| crystal | symmetry | case | method | net magnetic moment [μB/atom] |
|---|---|---|---|---|
| VAl₂Fe | I4/mmm | - | DFT (PBEsol) | 0.82 |
| Li2NiBr5 | Cm | -1.6% biaxial strain in the (010) plane | hybrid DFT (HSE06) | 0.00 |
| Ba₂MnO₃ | P3̄m1 | pressurized to 16 GPa | DFT (r2SCAN) | 0.83 |
| Fe₂Co₃Ga | P3̄m1 | (0001) plane strained biaxially by +3%, remaining dimensions unchanged | DFT (PBEsol) | 1.63 |
| CuCo₂Sn₂ | Pmma | biaxially strained by +1.6% in the (100) plane | TASK | 0.41 |
| NpCuPO | P4/nmm | [001] axis strained uniaxially by +1.6% | PBEsol+SOC | 0.67 |
| FePtF6 | R-3 | - | DFT-LDA | 0.50 |
| V2Mo2O7 | C2/m | - | DFT (PBEsol) | 0.37 |